{"compound": "atomic O adsorbed on bare zinc-blende ZnS(110)", "system": "coverage 0.82 per nm²", "method": "r2SCAN+rVV10", "remark": "a bond of the surface opens", "distortion energy of the surface on adsorption [eV]": 1.00, "interaction energy between the distorted adsorbate and distorted surface [eV]": -4.00, "nonlocal vdW term of the adsorption energy [eV]": -0.07, "change in vibrational zero-point energy (ZPE) due to adsorption [eV]": 0.08, "largest harmonic wavenumber of the adsorbed species [cm-1]": 811}
{"compound": "a free-standing (111) film of 8 cation layers cut from polar orthorhombic (Pca21) HfO2", "system": "polar axis c, bare", "method": "one-shot HSE06 on r2SCAN+rVV10 orbitals and geometries", "remark": "not checked against measurements; the k-mesh can miss a band edge", "ionization energy at the positive polar face [eV]": 4.32, "ionisation energy I of the surface with negative bound charge [eV]": 7.99, "electron affinity (positive polarization face) [eV]": 1.77, "P− surface electron affinity [eV]": 5.45, "calculated Eg (counting any surface states) [eV]": 2.55}
{"compound": "ruthenium monoaluminide", "space_group": "#221", "system": "O_i–O_i defect pair, CsCl type structure, 108-site supercell, 2.83 Å apart, sharing no host neighbours, each O beside 2 Al", "method": "RPBE on rescaled r2SCAN geometries", "remark": "not checked against measurements; the interaction reaches far, so further shells and periodic images may matter", "E_bind (> 0 attractive, < 0 repulsive) [eV]": -0.152}
{"compound": "α-cristobalite SiO2(101) surface with 4.9 single silanol groups per nm²", "system": "C atom (in a molecule with no bond to the surface; bonded to H, C and N; one of 2 alike) of intact adsorbed imidazole, coverage 0.61 per nm²", "method": "r2SCAN on r2SCAN+rVV10 geometries", "Q_Bader of C (ground state) [e]": 0.43, "Q_Bader of C (final state, incl. core-hole charge) [e]": -0.77, "adsorbate Bader electron gain in the core-hole state (overstates charge transfer)": 0.08, "initial-state C 1s CLS range over like atoms (max − min) [eV]": 0.25}
{"compound": "gaseous Mg(NH2)(OtBu)⁻", "system": "doublet, anion of: amido(tert-butoxo)magnesium", "method": "ωB97X-D3(BJ)", "zero-point energy [eV]": 4.038}
{"compound": "perovskite SrZrO3:Ba (4 Ba_Sr per 8 f.u.)", "system": "one quasi-random cell, stress-free, space group Pmm2, pseudocubic axes a ≤ b ≤ c, single domain at 0 K and fixed strain", "method": "r2SCAN+rVV10 with PBEsol's Born charges and ε∞", "remark": "this method missed its lab check; a very soft mode makes the permittivity uncertain along one axis", "avg. static dielectric constant κ": 45.7, "εs along a": 51.4, "b-axis static dielectric constant": 44.5, "zero-frequency relative permittivity for E ∥ c": 41.2}
{"compound": "3C-carborundum", "system": "Fe_Si, in its lowest form at each charge", "method": "DD-r2SCAN", "remark": "not checked against measurements", "defect relaxation volume for q = 0 [Å^3]": 3.3, "biaxial strain coefficient of the formation energy, (001) plane, tensile strain positive, charge state q = 0 [meV/%]": -66, "dE_f/dε for uniaxial stress ∥ [110] (ε > 0 in tension, q = 0, min. over orientations) [meV/%]": -58, "maximum ∂E_form/∂ε over orientations, uniaxial tension along [110] with lateral relaxation, charge state 0 [meV/%]": -12}
{"compound": "moly disilicide", "space_group": "#139", "system": "random distribution of silicon vacancies, 5.8 per 100 lattice sites, or 9% of the Si sites", "method": "DFT-PBEsol", "closest Mo···Mo contact [angstrom]": 2.66, "closest Mo···Si contact [angstrom]": 2.44, "closest Si···Si contact [angstrom]": 2.49}
{"compound": "interstitial H in non-crystalline InGaZnO4", "system": "168-atom sample no. 7", "method": "DFT-r2SCAN", "remark": "a learned potential made the glass; not checked against measurements; the RPA puts such levels lower in energy; the trap may ionise in a larger cell", "(+1/-1) charge transition level below the conduction band minimum, between the most stable site of each charge state [eV]": -0.81}
{"compound": "columbium", "system": "diffusion of niobium-site platinum via niobium vacancies, path: the lowest for long-range travel", "method": "DFT-PBEsol", "remark": "this method makes the host too soft in shear; an unconfirmed saddle; this method missed its lab check", "migration energy Em at ΔV/V0 = -1.5% (hydrostatic) [eV]": 1.514, "migration energy Em at ΔV/V0 = +1.5% (hydrostatic) [eV]": 1.484, "lowest migration barrier over all orientations under -2% biaxial strain in the (110) plane [eV]": 1.406, "lowest migration barrier over all orientations under +2% biaxial strain in the (110) plane [eV]": 1.425, "diffusion barrier for the most favourable orientation under uniaxial [100] loading, strain -1% [eV]": 1.500, "diffusion barrier for the most favourable orientation under uniaxial [100] loading, strain +1% [eV]": 1.503}
{"compound": "(0001) surface of titanium carrying 5.1 Cl per nm² on the terrace", "system": "etch step *TiCl + *Cl → TiCl2(g) (the Ti is an adatom, and takes Cl from the terrace), 1.19 nm² cell", "method": "rev-vdW-DF2//r2SCAN+rVV10", "remark": "not checked against measurements; its electronic state is in doubt; r2SCAN+rVV10's magnetism here may be an artefact; the open-shell product is less sure; the saddle may be that of another motion", "highest overall barrier between any state and a later state, with the desorption step counted [eV]": 5.00}
{"compound": "β-trisilicon tetranitride", "space_group": "#176", "system": "Fe_Si, charge -1, 5 unpaired electrons, no free-carrier scattering, 1e20 defects/cm³, averaged over directions", "method": "r2SCAN + T-matrix and Boltzmann transport", "remark": "this method missed its lab check on dopants that give free carriers; the defect's scattering is probably a little low; leaves out scattering by the defect's spin or reorientation; this method makes the pure crystal's conductivity far too high; a defect's relative effect may be much too large", "loss of lattice thermal conductivity (LTC) at 300 K [%]": 54}